Simulation summary

formula & space group & method & distance to the next valence band [eV] \\
\hline
LiNdTi2O6 & Pmc21 & r²SCAN & 0.00 \\
tetragonal thallium monoselenide & - & r2SCAN+rVV10 & 1.03 \\